## the reaction Rh(CH2CHCH2)2* + H* → Rh(CH2CHCH2)* + CH3CHCH2* on Rh(111)
rev-vdW-DF2 results
remark: the saddle is only one stage's, and another may be higher; DFT didn't follow the whole path
r(Rh···C) of the scissile bond in the transition structure: 2.15 Å
C···H distance in the TS geometry (bond making): 1.63 Å
abs(ν_imag) at the TS, rigid slab: 794 cm^-1
total net Bader charge of the adsorbed species in the TS geometry: 0.05 e
zero-point energy correction to the forward activation energy: 0.04 eV